Crystal, Method, Remark, Thermochemical threshold E_th(0 K) [eV]
gas-phase dissociative ionization e⁻ + Hf(OMe)3 → Hf(OMe)2⁺ + OCH3 + 2 e⁻, r²SCAN-D4//ωB97X-D3(BJ), not checked against measurements, 10.92
gas-phase ion-pair formation e⁻ + SiMe2(CF3) → SiMe(CF3)⁻ + CH3⁺ + e⁻, r²SCAN-D4//ωB97X-D3(BJ), not checked against measurements, 11.41